Computed values

Ca2Ni4ZnSn3 (space group P-4m2, #115) | r2SCAN meta-GGA | density of electronic states at ε_F 0.59 per eV per atom
Mg4RhPtGe2 (space group P-6m2, #187) | r2SCAN meta-GGA | ε_2 at 0.5 eV excluding the intraband (Drude) term 14 | ε_2 at 0.75 eV excluding the intraband (Drude) term 21 | ε_2 at 1 eV excluding the intraband (Drude) term 19 | ε_2 at 1.25 eV excluding the intraband (Drude) term 17 | ε_2 at 1.5 eV excluding the intraband (Drude) term 13 | ε_2 at 2 eV excluding the intraband (Drude) term 18
Ba2Pd4ZnIn3 (space group P-4m2, #115) | r2SCAN meta-GGA | unscreened Drude plasma energy 4.36 eV | smallest eigenvalue of the unscreened plasma frequency tensor 3.32 eV | lowest-energy plasmon 10.10 eV | −Re(ε)/Im(ε) at a wavelength of 633 nm 0.94 | solar-weighted absorptance of an optically thick sample 35 % | light transmittance τ_v of a 10 nm layer 43 %
PtAuZn4 (space group C2/m, #12) | r2SCAN meta-GGA | width of the hyperbolic frequency range 0.00 eV | average interband ε₂ between 800 and 2500 nm 30
RbSrTaO4 (space group P21/m) | r2SCAN+SOC | energy separation of the spin-split valence bands 0.00 meV | VB spin-splitting coefficient α 0.00 eV Å | spin-orbit-induced spin splitting in the conduction band 0.00 meV | spin-splitting coefficient α_CB 0.00 eV Å
Sc4Rh2CuIn (space group R-3m) | r2SCAN meta-GGA | theoretical E_g 0.00 eV
Hf2GeN (space group P6_3/mmc, #194) | r2SCAN meta-GGA | number of electrons in occupied 5d states per Hf atom 2.8 | Hf 5d-band center vs. E_F (occupied states) -3.58 eV | number of electrons in occupied 4s states per Ge atom 1.4 | Ge 4s-band center vs. E_F (occupied states) -9.17 eV | number of electrons in occupied 4p states per Ge atom 2.8 | Ge 4p-band center vs. E_F (occupied states) -3.44 eV
TiBe3 (space group R-3m, #166) | r2SCAN meta-GGA | small-sphere absorption in water over the 400–700 nm range 15 μm²/μm³ | small-sphere absorption in water over the 700–1350 nm range 5.6 μm²/μm³